r²SCAN gives BaCaMg2Si2 [P-3m1] a barium phonon band centre of 74 cm-1, a calcium phonon band centre of 167 cm-1, a magnesium phonon band centre of 214 cm-1 and a silicon phonon band centre of 204 cm-1.
r²SCAN+rVV10 predicts that LaSeCl [Pnma] has a lanthanum phonon band centre of 106 cm-1, a selenium phonon band centre of 127 cm-1 and a chlorine phonon band centre of 195 cm-1.
r²SCAN+rVV10 predicts that β-GaSe [P63/mmc] has a gallium phonon band centre of 173 cm-1 and a selenium phonon band centre of 155 cm-1.
r²SCAN+rVV10 gives MgPTe3 [C2/m] a magnesium phonon band centre of 197 cm-1, a phosphorus phonon band centre of 331 cm-1 and a tellurium phonon band centre of 93 cm-1.
r²SCAN+U gives UMoO5 [Pcca] a uranium phonon band centre of 147 cm-1, a molybdenum phonon band centre of 271 cm-1 and an oxygen phonon band centre of 396 cm-1.
r²SCAN+rVV10 predicts that CrPS4 [P-1] has a chromium phonon band centre of 225 cm-1, a phosphorus phonon band centre of 406 cm-1 and a sulfur phonon band centre of 259 cm-1.
r²SCAN gives Ca4TaN4 [P-1] a calcium phonon band centre of 209 cm-1, a tantalum phonon band centre of 179 cm-1 and a nitrogen phonon band centre of 439 cm-1.
r²SCAN+U gives CoSn(BO3)2 [R-3] a cobalt phonon band centre of 203 cm-1, a tin phonon band centre of 208 cm-1, a boron phonon band centre of 903 cm-1 and an oxygen phonon band centre of 532 cm-1.
r²SCAN predicts that Cs2Pt3O8 [C2/m] has a cesium phonon band centre of 68 cm-1, a platinum phonon band centre of 192 cm-1 and an oxygen phonon band centre of 457 cm-1.
r²SCAN gives SrGa3(BO3)4 [R32] an average phonon frequency of 507 cm-1, a T_D derived from the average phonon frequency of 973 K, a maximum phonon gap of 159 cm-1, a vibrational zero-point energy of 94.4 meV atom⁻¹ and a constant-volume specific heat capacity at 298 K of 0.606 J/g·K.
r²SCAN+rVV10 gives Pt2CrSe6 [C2/m] a platinum phonon band centre of 138 cm-1, a chromium phonon band centre of 201 cm-1 and a selenium phonon band centre of 162 cm-1.
r²SCAN+rVV10 predicts that Cd4Se3S [Pmn21] has a cadmium phonon band centre of 99 cm-1, a selenium phonon band centre of 148 cm-1 and a sulfur phonon band centre of 247 cm-1.
r²SCAN+rVV10 predicts that MnTa2S6 [C2/m] has an average phonon frequency of 243 cm-1, a T_D derived from the average phonon frequency of 467 K, a maximum phonon gap of 0 cm-1, a vibrational zero-point energy of 45.3 meV atom⁻¹ and a constant-volume specific heat capacity at 298 K of 0.324 J/g·K.
r²SCAN+rVV10 gives K3OCl [Pnma] a potassium phonon band centre of 115 cm-1, an oxygen phonon band centre of 265 cm-1 and a chlorine phonon band centre of 103 cm-1.
r²SCAN+rVV10 gives In3AsP2 [Cc] an indium phonon band centre of 122 cm-1, an arsenic phonon band centre of 177 cm-1 and a phosphorus phonon band centre of 290 cm-1.
r²SCAN gives spinel ZnCr2S4 [Fd-3m] a zinc phonon band centre of 150 cm-1, a chromium phonon band centre of 243 cm-1 and a sulfur phonon band centre of 279 cm-1.
r²SCAN+rVV10 gives Ba2CaGa2As4 [C2/m] an average phonon frequency of 134 cm-1, a T_D derived from the average phonon frequency of 256 K, a maximum phonon gap of 12 cm-1, a vibrational zero-point energy of 24.8 meV atom⁻¹ and a constant-volume specific heat capacity at 298 K of 0.286 J/g·K.
r²SCAN predicts that hexagonal ZrO has an average phonon frequency of 332 cm-1, a T_D derived from the average phonon frequency of 636 K, a maximum phonon gap of 64 cm-1, a vibrational zero-point energy of 61.7 meV atom⁻¹ and a constant-volume specific heat capacity at 298 K of 0.371 J/g·K.
r²SCAN gives BaIn2 [Imma] a barium phonon band centre of 76 cm-1 and an indium phonon band centre of 94 cm-1.
r²SCAN gives MoSi2-type FeAl2 [I4/mmm] an iron phonon band centre of 245 cm-1 and an aluminum phonon band centre of 316 cm-1.
r²SCAN+rVV10 gives Cr2Se3S [P3m1] an average phonon frequency of 209 cm-1, a T_D derived from the average phonon frequency of 400 K, a maximum phonon gap of 27 cm-1, a vibrational zero-point energy of 38.8 meV atom⁻¹ and a constant-volume specific heat capacity at 298 K of 0.364 J/g·K.
r²SCAN gives ScHf4N5 [I4/m] a scandium phonon band centre of 270 cm-1, a hafnium phonon band centre of 141 cm-1 and a nitrogen phonon band centre of 499 cm-1.
r²SCAN gives Sr2LaPtO6 [P21/c] an average phonon frequency of 277 cm-1, a T_D derived from the average phonon frequency of 532 K, a maximum phonon gap of 85 cm-1, a vibrational zero-point energy of 51.6 meV atom⁻¹ and a constant-volume specific heat capacity at 298 K of 0.345 J/g·K.
r²SCAN gives HfGeO4 [I41/amd] a hafnium phonon band centre of 162 cm-1, a germanium phonon band centre of 317 cm-1 and an oxygen phonon band centre of 481 cm-1.